Task: estimate the r²SCAN+D3(BJ) result for Pd₅Zn(101̄0) surface (P6̄2m, no. 189) (16.3 Å slab).
Answer: work function 4.65 eV

Task: estimate the HSE result for NbIrIn(101̄0) surface (P6̄2m, no. 189) (6.7 Å slab).
Answer: work function 4.39 eV

Q: What does r²SCAN give for CuFe₂S₃(010) surface (Pnma, no. 62) (9.6 Å slab)?
A: The work function is 5.30 eV.

Q: What does GGA-PBEsol give for SrMgAg₂Zn₂(101̄0) surface (P3̄m1, no. 164) (11.7 Å slab)?
A: The work function is 4.02 eV.

Q: What does r²SCAN give for Ni₅In(100) surface (Cmmm, no. 65) (3.6 Å slab) (remark: doubtful)?
A: The work function is 4.61 eV.

Q: What does HSE give for the (010) surface of Ru2AgCu3 (Amm2) (6.3 Å film)?
A: The work function is 4.49 eV.

Task: estimate the GGA-PBEsol result for TiNbMo₄Ru₂(101̄0) surface (R3̄m, no. 166) (5.1 Å slab).
Answer: work function 4.08 eV

Q: What does r²SCAN+rVV10 give for the (010) surface of V11Cr (Cmmm) (6.3 Å film)?
A: The work function is 5.01 eV.

Q: What does r²SCAN give for La₅Cu₄Zn(101) surface (P4/mmm, no. 123) (10.6 Å slab)?
A: The work function is 3.03 eV.

Q: What does r²SCAN+D3(BJ) give for a 2D slab of Ti₂SiAsTe₂ (P4̄m2, no. 115) (2-layer) (remark: doubtful)?
A: The work function is 4.78 eV.

Task: estimate the GGA-PBEsol result for Nb₃CN₂(001) surface (Immm, no. 71) (9.4 Å slab).
Answer: work function 3.53 eV

Q: What does DFT-LDA give for TaRuCo₂(100) surface (I4/mmm, no. 139) (9.2 Å slab)?
A: The work function is 4.80 eV.

Task: estimate the rVV10 result for a sheet of HfTaS2Se2 (C2/m) (1 layer) (remark: doubtful).
Answer: work function 5.11 eV

Task: estimate the TASK result for NbRu₅Si₄(110) surface (P4/mmm, no. 123) (8.2 Å slab).
Answer: work function 4.46 eV

Task: estimate the HISS result for a 2D slab of MnSbTe (P3m1, no. 156) (1 monolayer) (remark: doubtful: this k-mesh is coarse for a metal).
Answer: work function 4.96 eV

Q: What does HSE give for Co₃Ni₂Ag(112̄0) surface (P6̄m2, no. 187) (5.1 Å slab) (remark: doubtful: the cells may be in different spin or electronic states, so their differences needn't come from the stated change)?
A: The work function is 4.23 eV.

Task: estimate the DFT-LDA result for the (010) surface of Ni6GaAl5 (Cmmm) (12.2 Å film).
Answer: work function 4.83 eV

Q: What does r²SCAN give for Sc₆Sn₂N(111) surface (Fm3̄m, no. 225) (15.4 Å slab)?
A: The work function is 3.83 eV.

Q: What does HISS give for MnFe₃Co(010) surface (Cmmm, no. 65) (9.9 Å slab) (remark: doubtful)?
A: The work function is 4.48 eV.

Q: What does optB86b-vdW give for a (001) film of VCuAl (about 8 Å thick, with Ag for the outermost Cu)?
A: The work function is 4.72 eV.

Q: What does rVV10 give for the (10-10) surface of UAu2 (P6/mmm) (12.4 Å film) (remark: not the ground state)?
A: The work function is 4.92 eV.

Task: estimate the HSE06+D3(BJ) result for a 2D slab of Ni₅SiSe₂ (I4/mmm, no. 139) (1 monolayer).
Answer: work function 4.91 eV

Q: What does r²SCAN give for the v_In (q = 0) defect (4-fold site) in a sheet of Zn₂In₂S₅ (simulation box of 36 atoms) (remark: doubtful)?
A: The work function is 6.86 eV.

Task: estimate the GGA-PBEsol result for Fe₂Co₂Al(101̄1) surface (R3̄m, no. 166) (9.9 Å slab).
Answer: work function 4.22 eV

Task: estimate the r²SCAN result for MgScNi(001) surface (Cmcm, no. 63) (3.8 Å slab).
Answer: work function 3.54 eV

Q: What does vdW-DF-C09 give for Ti₂Rh(001) surface (I4/mmm, no. 139) (4.8 Å slab)?
A: The work function is 3.08 eV.

Q: What does GGA-PBEsol give for Mo₂AlC(112̄0) surface (R3m, no. 160) (4.5 Å slab)?
A: The work function is 4.04 eV.

Task: estimate the optPBE-vdW result for a film, in (101) orientation, of MgZr₂Au₃ (~12 Å thick ({301} of the parent tetragonal lattice), outermost Au replaced by Cu).
Answer: work function 4.09 eV

Q: What does HSE give for the (101) surface of Ni4AgAl5 (P4/mmm) (11.3 Å film)?
A: The work function is 4.34 eV.

Task: estimate the r²SCAN result for the (11-20) surface of WMo3Ru4 (P-6m2) (4.1 Å film).
Answer: work function 4.02 eV

Task: estimate the HSE result for AuCu3-type UIr₃(111) surface (6.9 Å slab).
Answer: work function 4.29 eV

Task: estimate the GGA-PBEsol result for Pd₂Bi(101̄0) surface (P6̄2m, no. 189) (13.3 Å slab).
Answer: work function 4.45 eV